When orthorhombic C₂Ge₂Si₃Sn [#35] (at 2.5 GPa) is calculated with GFN1-xTB (tight binding), the V/N is 16.0 A^3/atom.